DFT results

* H-transfer step from adsorbed CH2CH to the Ru(10-11) surface, CH2CH* → CH2C* + H*: r2SCAN+rVV10//rev-vdW-DF2 (remark: the same calculation in rev-vdW-DF2 missed its lab check) activation barrier from the adsorbed reactant 0.16 eV
* reaction Mo((CH3)3CN)2(N(CH3)2)2* → Mo(CH3C(CH2)(CH3)N)((CH3)3CN)(N(CH3)2)2* + H* on Mo(110) precovered with 24.0 B per nm², slab cell with a surface area of 1.75 nm²: r2SCAN+rVV10//rev-vdW-DF2 (remark: the same calculation in rev-vdW-DF2 missed its lab check on clean surfaces' barriers; the search may have missed a lower arrangement of the layer) activation barrier from the adsorbed reactant 1.63 eV, energy of the transition state relative to the gas-phase reactant -2.46 eV